{"formula": "tetragonal Ba-Mg-Ag compound BaMgAg", "sg": "P4/nmm, tetragonal", "xc": "WC", "lowest optical phonon at the zone centre (negative if imaginary) [cm⁻¹]": 59.07}